At the DFT (r2SCAN) level, SrSi(BO3)2 (No. 148) (remark: without LO-TO splitting) shows a highest-frequency Γ mode without LO–TO splitting of 1269 cm⁻¹.
According to DFT (r2SCAN), Na3Ag2AuS3 (No. 63) has a net spin moment of 0.00 μB/atom.
At the r2SCAN+rVV10 level, YIn11N12 (Pmc21) shows a mass density of 6.72 g/cc, an E_compound − E_competing phases of 25 meV/atom and an E_coh of 4.07 eV per atom.
At the DFT (r2SCAN) level, Sc5GeTe4 (No. 87) shows a calculated band gap Eg of 0.00 eV.
According to r2SCAN, from the optical spectrum, BiIn2GaO5 (P-6m2) has a Drude plasma energy ħω_p of 4.69 eV.
At the DFT (r2SCAN) level, Zn16Zr15TiN32 (Pm) shows a net spin moment of 0.00 μB/atom.
At the DFT (r2SCAN) level, AcInBiSb (001) (No. 11) shows an E_surf of 0.70 J/m2.
According to DFT (r2SCAN), Ba2Si3Te2O12 (100) (No. 43) has an E_surf of 0.90 J/m2.
At the r2SCAN+rVV10 level, Pb2Ge3Te5 (No. 160) shows an E_f of -0.19 eV per atom.
At the r2SCAN+rVV10 level, Li4La5Se7 (P-3m1) shows a net spin moment of 0.00 μB/atom.
According to DFT (r2SCAN), the (100) surface of Zr3TiPt2N (Fd-3m) has an E_surf of 2.29 J/m2.
According to DFT (r2SCAN), cubic antiperovskite Ca3BiN has an E_f of -1.22 eV per atom.